Calculated properties

Crystal & Symmetry & Functional & Formation energy per atom [eV/atom] \\
\hline
Pt$_3$Zn$_2$ & No. 166 & r2SCAN meta-GGA & -0.4 \\